Computed values

We ran HSE06@PBE on the (100) surface of InGa2P3 in I-4m2 (7.9 Å film) and found that its theoretical electronic band gap is 1.8 eV.
When Ga2SeS in P-6m2 is calculated with PBE0, the theoretical max. energy gap near EF is 2.615 eV and the theoretical energy gap between occupied and unoccupied states is 2.615 eV.